DFT results

[r2SCAN molecular dynamics] F-modified Cl-Si(111) (originally one Cl on each top Si, 2.6 F/nm² in place of Cl), recoil ejection of F from the surface, F atom 0.45 Å below the topmost atom, with 1 F-Si bond to the surface, 6.708 eV recoil along the outward surface normal, 1.15 nm² cell, 0 K, single trajectory: m(F) within the atomic spheres at t = 6.86 fs = 0.00 Bohr magnetons, m(F) within the atomic spheres at t = 15.3 fs = 0.00 Bohr magnetons, m(F) within the atomic spheres at t = 24.26 fs = 0.00 Bohr magnetons, m(F) within the atomic spheres at t = 38.11 fs = 0.49 Bohr magnetons, m(F) within the atomic spheres at t = 55.44 fs = 0.54 Bohr magnetons